DFT results

[RPBE on rescaled r2SCAN geometries] AlOs (Pm3̄m), freestanding 3.15-nm-thick (100)-oriented thin film, 21-atomic-layer slab, Al termination on both surfaces, 300 K, current ∥ [010] (remark: not checked against measurements): ballistic conductance per width (Fermi level shifted by -0.2 eV) = 50.7 G₀/nm, ballistic conductance per width (Fermi level shifted by -0.1 eV) = 47.4 G₀/nm, ballistic conductance per width (Fermi level shifted by +0.1 eV) = 41.0 G₀/nm, ballistic conductance per width (Fermi level shifted by +0.2 eV) = 36.5 G₀/nm
[RPBE on rescaled r2SCAN geometries] Nb (Im3̄m), freestanding 3.99-nm-thick (110)-oriented thin film, number of atomic layers: 17, T: 300 K, transport axis: [001] (remark: not checked against measurements; a lower magnetic state may have been missed): ballistic conductance per width (Fermi level shifted by -0.2 eV) = 96.4 G₀/nm, ballistic conductance per width (Fermi level shifted by -0.1 eV) = 94.1 G₀/nm, ballistic conductance per width (Fermi level shifted by +0.1 eV) = 82.7 G₀/nm, ballistic conductance per width (Fermi level shifted by +0.2 eV) = 76.1 G₀/nm
[RPBE on rescaled r2SCAN geometries] Ni2Al3 (P-3m1), free-standing 0.8 nm thick (11-20) film, 4 atomic layers, 300 K, current along [0001] (remark: not checked against measurements): ballistic conductance per width = 6.44 G₀/nm, ballistic conductance per cross-sectional area = 0.613 ×10¹⁵ S/m², ratio to the bulk's ballistic conductance per area = 1.36, ratio to the bulk's conductivity (at the same constant relaxation time) = 1.17
[RPBE on rescaled r2SCAN geometries] CuAl2 (I4/mcm), free-standing 0.8 nm thick (100) film, 8 atomic layers, both faces Al-terminated and cut 1.09 Å above the next Al layer, with 3.5 O atoms/nm² adsorbed in an ordered layer on the top face, 300 K, current along [010] (remark: not checked against measurements; partly reconstructed from the ideal cut): ballistic conductance per width (Fermi level shifted by -0.2 eV) = 5.80 G₀/nm, ballistic conductance per width (Fermi level shifted by -0.1 eV) = 5.32 G₀/nm, ballistic conductance per width (Fermi level shifted by +0.1 eV) = 5.64 G₀/nm, ballistic conductance per width (Fermi level shifted by +0.2 eV) = 5.55 G₀/nm
[GGA-PBEsol] Co (P6₃/mmc), freestanding 1.84-nm-thick (112̄0)-oriented thin film, number of atomic layers: 15, T: 300 K, transport axis: [0001] (remark: not checked against measurements; a lower magnetic state may have been missed): ballistic conductance per width (Fermi level shifted by -0.2 eV) = 24.6 G₀/nm, ballistic conductance per width (Fermi level shifted by -0.1 eV) = 24.6 G₀/nm, ballistic conductance per width (Fermi level shifted by +0.1 eV) = 27.4 G₀/nm, ballistic conductance per width (Fermi level shifted by +0.2 eV) = 27.9 G₀/nm
[r²SCAN] Si₂Ti (Cmcm), freestanding 1.58-nm-thick (010)-oriented thin film, slab of 11 atomic planes cleaved to leave Si 1.99 Å above the underlying Ti plane on each face, conduction along [001] at 300 K (remark: not checked against measurements): ballistic conductance per width (Fermi level shifted by -0.2 eV) = 12.9 G₀/nm, ballistic conductance per width (Fermi level shifted by -0.1 eV) = 12.1 G₀/nm, ballistic conductance per width (Fermi level shifted by +0.1 eV) = 9.97 G₀/nm, ballistic conductance per width (Fermi level shifted by +0.2 eV) = 10.4 G₀/nm
[RPBE on rescaled r2SCAN geometries] NTa (Fm3̄m), freestanding 2.2-nm-thick (100)-oriented thin film, number of atomic layers: 10, T: 300 K, transport axis: [011] (remark: not checked against measurements): ballistic conductance per width = 32.0 G₀/nm, ballistic conductance per cross-sectional area = 1.12 ×10¹⁵ S/m², ratio to the bulk's ballistic conductance per area = 0.692, ratio to the bulk's conductivity (at the same constant relaxation time) = 0.524
[r²SCAN] AsTa (I4₁md), freestanding 0.59-nm-thick (001)-oriented thin film, 4-atomic-layer asymmetric slab, ordered O adsorption on the Ta-terminated top side at 8.4 × 10¹⁴ atoms/cm², 300 K, conduction along the low-conductance in-plane <100> axis (remark: not checked against measurements): ballistic conductance per width = 2.66 G₀/nm, ballistic conductance per cross-sectional area = 0.352 ×10¹⁵ S/m², ratio to the bulk's ballistic conductance per area = 8.62, ratio to the bulk's conductivity (at the same constant relaxation time) = 7.21
[PBEsol on rescaled r2SCAN geometries] NZr (Fm3̄m), freestanding 1.13-nm-thick (110)-oriented thin film, number of atomic layers: 7, T: 300 K, transport axis: [11̄0] (remark: not checked against measurements): ballistic conductance per width (Fermi level shifted by -0.2 eV) = 10.2 G₀/nm, ballistic conductance per width (Fermi level shifted by -0.1 eV) = 11.1 G₀/nm, ballistic conductance per width (Fermi level shifted by +0.1 eV) = 12.2 G₀/nm, ballistic conductance per width (Fermi level shifted by +0.2 eV) = 12.1 G₀/nm
[r²SCAN] Ag (Fm3̄m), freestanding 0.71-nm-thick (111)-oriented thin film, slab of 3 atomic layers, ordered F adlayer (6.9 atoms/nm²) on the top surface, 300 K, transport along [101̄] (remark: not checked against measurements): ballistic conductance per width (Fermi level shifted by -0.2 eV) = 5.40 G₀/nm, ballistic conductance per width (Fermi level shifted by -0.1 eV) = 5.50 G₀/nm, ballistic conductance per width (Fermi level shifted by +0.1 eV) = 5.46 G₀/nm, ballistic conductance per width (Fermi level shifted by +0.2 eV) = 5.56 G₀/nm
[PBEsol + non-self-consistent spin-orbit coupling on rescaled r2SCAN geometries] HfSi₂ (Cmcm), freestanding 0.83-nm-thick (110)-oriented thin film, atomic layers: 14, termination: Si on both faces, as-cut spacing to next Si layer: 0.38 Å, temperature: 300 K, transport direction: [001] (remark: not checked against measurements): ballistic conductance per width = 4.46 G₀/nm, ballistic conductance per cross-sectional area = 0.420 ×10¹⁵ S/m², ratio to the bulk's ballistic conductance per area = 1.01, ratio to the bulk's conductivity (at the same constant relaxation time) = 0.616
[PBEsol on rescaled r2SCAN geometries] Pt2Si (I4/mmm), free-standing 0.81 nm thick (112) film, 4 atomic layers, 300 K, current along [11-1] (remark: not checked against measurements): ballistic conductance per width = 8.76 G₀/nm, ballistic conductance per cross-sectional area = 0.836 ×10¹⁵ S/m², ratio to the bulk's ballistic conductance per area = 1.03, ratio to the bulk's conductivity (at the same constant relaxation time) = 0.843
[r²SCAN] Si₂V (P6₂22), freestanding 1.07-nm-thick (101̄1)-oriented thin film, atomic layers: 23, termination: Si on both faces, as-cut spacing to next Si layer: 0.60 Å, temperature: 300 K, transport direction: [112̄3̄] (remark: not checked against measurements; magnetic here, unlike the bulk, perhaps spuriously; functionals differ widely on its moments): ballistic conductance per width (Fermi level shifted by -0.2 eV) = 3.36 G₀/nm, ballistic conductance per width (Fermi level shifted by -0.1 eV) = 3.74 G₀/nm, ballistic conductance per width (Fermi level shifted by +0.1 eV) = 3.04 G₀/nm, ballistic conductance per width (Fermi level shifted by +0.2 eV) = 3.42 G₀/nm
[PBEsol on rescaled r2SCAN geometries] Mo (Im-3m), free-standing 1.18 nm thick (111) film, 13 atomic layers, with 5.8 N atoms/nm² adsorbed in an ordered layer on the top face, 300 K, current along [1-21] (remark: not checked against measurements): ballistic conductance per width = 7.15 G₀/nm, ballistic conductance per cross-sectional area = 0.472 ×10¹⁵ S/m², ratio to the bulk's ballistic conductance per area = 0.369, ratio to the bulk's conductivity (at the same constant relaxation time) = 0.119, ratio to the clean film's ballistic conductance (along the same crystal direction) = 0.931
[r²SCAN] Al3Ir (P63/mmc), free-standing 3.1 nm thick (0001) film, 24 atomic layers, both faces Al-terminated and cut 1.32 Å above the next Al/Ir layer, 300 K, current along [1-100] (remark: not checked against measurements; magnetic here, unlike the bulk, perhaps spuriously): ballistic conductance per width = 11.2 G₀/nm, ballistic conductance per cross-sectional area = 0.281 ×10¹⁵ S/m², ratio to the bulk's ballistic conductance per area = 1.20, ratio to the bulk's conductivity (at the same constant relaxation time) = 1.33, share of the ballistic conductance in the majority spin channel = 59 %
[PBEsol + non-self-consistent spin-orbit coupling on rescaled r2SCAN geometries] Al3Zr (I4/mmm), free-standing 1.08 nm thick (001) film, D023 structure, 7 atomic layers, both faces Al-terminated and cut 2.14 Å above the next Al/Zr layer, 300 K, current along [010] (remark: not checked against measurements): ballistic conductance per width = 7.97 G₀/nm, ballistic conductance per cross-sectional area = 0.575 ×10¹⁵ S/m², ratio to the bulk's ballistic conductance per area = 1.30, ratio to the bulk's conductivity (at the same constant relaxation time) = 1.15